First-principles data

1. Sr4ZnO5 in I4: MACE-MPA-0 (machine-learned potential) ΔEf -2.50 eV/atom
2. GaAl4PAs4 in Imm2: MACE-MPA-0 (machine-learned potential) Debye temperature from elastic constants 370.1 K